{"compound": "monoclinic Sr3Al2Bi4(100) surface", "space_group": "C2/c, No. 15", "system": "outermost layer Al, subsurface Bi", "method": "r2SCAN+rVV10", "azimuthally averaged tensile surface stress [N/m]": 0.5}